First-principles data

## Fe₃Co₂Ir₃ (R-3m)
r2SCAN+DMFT at 600 K with a fixed double counting, paramagnetic, with an assumed rate for phonons results
DMFT resistivity in the paramagnetic state at 600 K: 55 μΩ-cm
DMFT thermopower in the paramagnetic state at 600 K: 1 uV/K